Calculated properties

- gaseous ScI2(OH)⁻, doublet, anion of: hydroxodiiodoscandium: ωB97X-D3(BJ) Sc Hirshfeld charge 0.15 e, charge on each iodine atom by Hirshfeld partitioning -0.41 e, Hirshfeld charge of the hydroxo ligand -0.33 e, integrated spin density on the Sc atom (Hirshfeld partitioning) 0.94, Hirshfeld atomic spin population of each I 0.02, Hirshfeld spin population on the hydroxo ligand 0.01